Calculated properties

Crystal	Method	Remark	Result
P63/mmc MoTe2(0001) on Pnma MoO3(100)	r2SCAN+rVV10	-	work of separation 0.250 J m-2; smallest cross-interface atomic separation 3.23 angstrom; interface dipole potential -1.63 eV
tetragonal In(001)/tetragonal SrNb₄O₆(001) interface	r2SCAN+rVV10	-	work of separation 0.915 J m-2; smallest cross-interface atomic separation 3.06 angstrom; work function of In minus that of SrNb₄O₆ 2.24 eV
Fm-3m Li2S(111) on Fm-3m LiCl(100)	r2SCAN+rVV10	-	work of separation 0.389 J m-2; smallest cross-interface atomic separation 2.43 angstrom; interface dipole potential -0.701 eV
cubic Cu₃Au(100)/cubic TbN(100) interface	r2SCAN+rVV10	this method failed a lab check: work of separation	work of separation 2.06 J m-2
P4/mmm FeNi(001) on Fm-3m Cu(100), fit 2	r2SCAN+rVV10	-	work of separation 4.59 J m-2; smallest cross-interface atomic separation 2.57 angstrom; work function of FeNi minus that of Cu 0.222 eV
orthorhombic BaGeO₃(001)/cubic BaS(100) interface	r2SCAN+rVV10	-	work of separation 0.771 J m-2; smallest cross-interface atomic separation 2.63 angstrom; interface dipole potential -0.904 eV
hexagonal ThNi₂(0001)/cubic BeS(111)B interface	r2SCAN+rVV10	this method failed a lab check: work of separation	work of separation 1.66 J m-2
hexagonal Zr(0001)/rhombohedral PdCoO₂(0001) interface	r2SCAN+rVV10	-	work of separation 5.99 J m-2; smallest cross-interface atomic separation 2.47 angstrom; work function of Zr minus that of PdCoO₂ -0.140 eV
tetragonal TaRu(101)/orthorhombic NiSi(001) interface	r2SCAN+rVV10	-	work of separation 4.01 J m-2; smallest cross-interface atomic separation 2.31 angstrom; work function of TaRu minus that of NiSi 0.00833 eV
Pm-3n V3Ge(100) on Fm-3m TiN(100)	r2SCAN+rVV10	-	work of separation 2.67 J m-2; smallest cross-interface atomic separation 1.92 angstrom; work function of V₃Ge minus that of TiN 0.770 eV
tetragonal AgAlS₂(101)/cubic BaSnO₃(110) interface, lattice match 2	r2SCAN+rVV10	-	work of separation 1.60 J m-2; smallest cross-interface atomic separation 1.76 angstrom; interface dipole potential 1.49 eV
rhombohedral MgPSe₃(0001)/hexagonal MoSe₂(0001) interface	r2SCAN+rVV10	-	work of separation 0.270 J m-2; smallest cross-interface atomic separation 3.63 angstrom; interface dipole potential -0.0338 eV
Pm-3m KNiF3(100) on Fd-3m Si(110), fit 3	r2SCAN+rVV10	-	work of separation 1.22 J m-2; smallest cross-interface atomic separation 1.69 angstrom; interface dipole potential -0.0228 eV
monoclinic Pd₇Se₂(100)/orthorhombic PtF₄(010) interface	r2SCAN+rVV10	this method failed a lab check: work of separation	work of separation 1.48 J m-2
tetragonal La₂O₂Te(101)/tetragonal AlGaAs₂(100) [zincblende (110)] interface	r2SCAN+rVV10	-	work of separation 0.503 J m-2; smallest cross-interface atomic separation 2.63 angstrom; interface dipole potential -1.77 eV
hexagonal V₂AlC(0001)/cubic Al(111) interface	r2SCAN+rVV10	-	work of separation 5.00 J m-2; smallest cross-interface atomic separation 2.69 angstrom; work function of V₂AlC minus that of Al 0.909 eV
hexagonal LaZn₅(101̄0)/orthorhombic Cu₃Sn(001) interface	r2SCAN+rVV10	-	work of separation 2.76 J m-2; smallest cross-interface atomic separation 2.35 angstrom; work function of LaZn₅ minus that of Cu₃Sn -0.502 eV
Pm-3n Nb3Pt(110) on C2/c LiTa3O8(110)	r2SCAN+rVV10	this method failed a lab check: work of separation	work of separation 2.58 J m-2
orthorhombic Ti₉Se₂(010)/cubic Cu(110) interface, lattice match 2	r2SCAN+rVV10	-	work of separation 2.43 J m-2; smallest cross-interface atomic separation 2.35 angstrom; work function of Ti₉Se₂ minus that of Cu -0.497 eV
two-layer Mn₂SbTe₂ slab	r2SCAN+rVV10	this method failed a lab check: work of separation	work of separation 0.428 J m-2
cubic Cu(111)/cubic PdCu₃(111) interface	r2SCAN+rVV10	-	work of separation 3.77 J m-2; smallest cross-interface atomic separation 2.51 angstrom; work function of Cu minus that of PdCu₃ -0.141 eV
cubic Nb(100)/tetragonal CuGaS₂(103) interface, lattice match 3	r2SCAN+rVV10	this method failed a lab check: work of separation	work of separation 3.70 J m-2
cubic GaAs(111)B/rhombohedral RbSmO₂(101̄4) interface	r2SCAN+rVV10	-	work of separation 1.10 J m-2; smallest cross-interface atomic separation 1.82 angstrom; interface dipole potential 2.45 eV
tetragonal MnPd(110)/TiSi₂(010) [Fddd] interface, lattice match 3	r2SCAN+rVV10	-	work of separation 2.89 J m-2; smallest cross-interface atomic separation 2.35 angstrom; work function of MnPd minus that of TiSi₂ -0.215 eV